Computed values

crystal & theory & remark & result \\
\hline
gas-phase ion-pair formation e⁻ + InMe3(OH2) → InMe2(OH2)⁺ + CH3⁻ + e⁻ & ωB97M-V//ωB97X-D3(BJ) & not checked against measurements & thermochemical threshold energy at 0 K 7.91 eV \\
SiH3CH3* on mixed Ru/Si-terminated RuSi(110) (CsCl structure) & optB88-vdW//rev-vdW-DF2 & the same calculation in rev-vdW-DF2 missed its lab check & adsorption energy (negative if bound) -1.47 eV; formation energy (against CH4(g), SiH4(g) and H2(g)) -1.22 eV \\